Computed values

With PBEsol (partly with r2SCAN force constants) + T-matrix and Boltzmann transport, we obtain for H at an interstitial site in rhombohedral ZnInGaO4 (indium gallium zinc oxide) (R3m, rhombohedral) (ordered model, q = +1, n_def = 1×10²⁰ cm⁻³, without phonon-carrier scattering) (remark: the same calculation in r2SCAN missed its lab check on dopants that give free carriers; the defect's scattering is probably a little low; the real, disordered material conducts heat much less well; rough, as an atom is too loosely held to be harmonic) a lattice thermal conductivity at 300 K (along c) of 12.4 W/(m K).

With harmonic transition-state theory on rev-vdW-DF2, we obtain for *CH3CHCH → *CH3CCH + *H on the Al/Ru-terminated RuAl(110) facet (remark: this method missed its lab check on barriers; the saddle is mainly another motion than the bond's breaking) a log10 of the forward rate constant in s⁻¹ (200 °C) of 8.4, a log10 of the forward rate constant in s⁻¹ (300 °C) of 9.1, a log10 of the forward rate constant in s⁻¹ (400 °C) of 9.6 and a log10 of the backward rate constant in s⁻¹ (300 °C, per site at unit coverages) of 1.6.

With HSE06 ΔSCF on r2SCAN geometries, we obtain for the metal atom (of those within 4 Å) whose 1s level changes most at an O vacancy (charge +2) in amorphous Ga-Zn oxide (Ga:Zn = 1:1) (remark: not checked against measurements; a learned potential made the glass; most sites include a lasting rearrangement of the glass) a scatter (1σ) of the core-level Zn 2p binding-energy shift (over 27 sites where that is Zn) of 0.47 eV.

With ωB97M-V//r2SCAN+rVV10, we obtain for the reaction In* + 3 F* + 3 NH3(g) → In vacancy + In(NH2)3(g) + 3 HF(g) at a top In atom (originally bonded to 3 O and 3 F) on fluorinated bixbyite In2O3(111) with 3.4 F/nm² (in-plane supercell area: 1.78 nm2) (remark: r2SCAN+rVV10 missed its lab check on which materials etch) an overall reaction energy per atom removed of 8.16 eV.

Calculations on gaseous Rh(Me-amd)(CO) (name: carbonyl(N,N'-dimethylacetamidinato)rhodium) with binary-encounter-Bethe (BEB) theory on G0W0 levels//ωB97X-D3(BJ) (remark: not checked against measurements) yield a total electron-impact ionization cross section at 8 eV of 0.270 Å², a total electron-impact ionization cross section at 10 eV of 1.47 Å², a total electron-impact ionization cross section at 12 eV of 2.98 Å², a total electron-impact ionization cross section at 15 eV of 5.55 Å², a total electron-impact ionization cross section at 20 eV of 11.0 Å² and a total electron-impact ionization cross section at 30 eV of 18.8 Å².

Calculations on a pair made of In substituting for Hf and Mg substituting for Hf in monoclinic hafnium dioxide (P2_1/c, monoclinic) (energetically preferred configuration in each charge state) with DFT-HSE06 (remark: the pair may not be bound; its two charges lie on unlike sites or axes; not checked against measurements) yield a transition level above the valence band top at a hydrostatic volume change of -1.5% (-1/-3) of 1.797 eV, a transition level above the valence band top at a hydrostatic volume change of +1.5% (-1/-3) of 1.719 eV, a transition level above the valence band top at -2% biaxial strain in the (001) plane (-1/-3) of 1.880 eV, a transition level above the valence band top at +2% biaxial strain in the (001) plane (-1/-3) of 1.685 eV, a transition level above the valence band top at -1% strain under uniaxial stress along [100] (-1/-3) of 1.791 eV and a transition level above the valence band top at +1% strain under uniaxial stress along [100] (-1/-3) of 1.722 eV.

Calculations on Cr substituting for Mg in rocksalt magnesia (charge 0, spin 2, about D4h symmetry, nucleus: O with 1 Cr at 2.07 Å and 5 Mg at 2.12 to 2.13 Å, 2.07 Å from the atom with the most spin, mean of 2 alike) with r2SCAN on HSE06 geometries (remark: in a test radical the isotropic part was over 25% off the all-electron value) yield an isotropic ¹⁷O hyperfine coupling a of -0.08 MHz and an axial ¹⁷O hyperfine coupling b (A∥ = a + 2b) of 0.92 MHz.

With r2SCAN+rVV10, we obtain for a bilayer of H-WSTe (S-W-Te from the bottom) in AbA CaC stacking (stacking order: bottom → top, anions: uppercase) (remark: rough, as the gap is nearly or fully closed) an interlayer spacing between the facing atomic planes of 3.400 Å, an interlayer shear mode of rigid layers of 12.0 cm-1 and an interlayer breathing mode of rigid layers of 24.7 cm-1.